According to r2SCAN + spin-orbit coupling, free carriers (electrons) in GaTe [R3m] (remark: The undoped crystal's own electrons and holes change the coefficient by 10 μV/K or more up to 10¹⁸ per cm³ at 600 K and up to 10¹⁹ at 900 K, and the second set's often at heavier doping and lower temperature too. Those values hang on the gap, and on giving electrons and holes the same relaxation time. r2SCAN usually makes a gap too narrow. HSE06 gives these bands a gap of 0.87 eV) has a Seebeck coefficient at 300 K (doping 1e+18 per cm³) of -439 μV/K, a Seebeck coefficient at 300 K (doping 1e+19 per cm³) of -245 μV/K, a Seebeck coefficient at 300 K (doping 1e+20 per cm³) of -87 μV/K and a Seebeck coefficient at 300 K (doping 1e+21 per cm³) of -30 μV/K.
According to r2SCAN, Cd4ZnS5 [R3m] has a largest Pockels coefficient of 3.69 pm/V, a largest n3r of 48.4 pm/V and a largest n3r over the permittivity along the field of 5.43 pm/V.